Calculated properties

crystal	space group	method	calculated E_g [eV]
CuCdPdBa	#216	GGA-PBEsol	0.00